First-principles data

hybrid DFT (HSE06) predicts that Cu2HgSiSe4 (I-42m) (-4.5% (001) biaxial strain, out-of-plane dimension fixed) has a theoretical band gap of 1.41 eV.
GFN1-xTB (tight binding) gives Sn2PbSi5 (P-42m) (ε = -2.25% along [001], all other strain components zero) (remark: without LO-TO splitting) a highest zone-center phonon of 437 cm-1.
DFT (PBEsol) predicts that Zr2Ta2SiGe (Imma) has a volume of 18.0 Å³/atom.
DFT (r2SCAN) predicts that B2NP (R3m) (-0.75% biaxial strain in the (0001) plane) has a lowest optical phonon at the zone centre (negative if imaginary) of 203.4 cm⁻¹.